Computed values

HSE06 on r2SCAN+rVV10 geometries run on N(O) substitutional point defect at the 180° domain wall with (010) wall plane in FE orthorhombic Pca2_1 Hf0.5Zr0.5O2, with the tetragonal pattern kept and the polar layers in register, cations ordered in planes that alternate along c, at -1% biaxial strain across the polar axis, charge -1, defect at (0.25, 0.75, 0.25) of the non-polar parent's cell, 3-fold O site, one defect per 53 Å² of wall, wall moving with oxygen staying in its cation tetrahedron (remark: not checked against measurements) finished: pristine-wall migration barrier for the same area of wall = 0.094 eV
PBEsol on r2SCAN+rVV10 geometries run on Al_Hf–V_O defect pair at a 90° head-to-tail domain wall on the (011) plane of ferroelectric HfO2 (Pca21), a twin that exchanges b and c, by the operation (a,c,b), charge +1, defect at (0.5, 0, 0.5) and (0.25, -0.25, 0.75) of the non-polar parent's cell, 3-fold O site, one defect per 74 Å² of wall, wall moving with oxygen staying in its cation tetrahedron (remark: not checked against measurements) finished: pristine-wall migration barrier for the same area of wall = 0.079 eV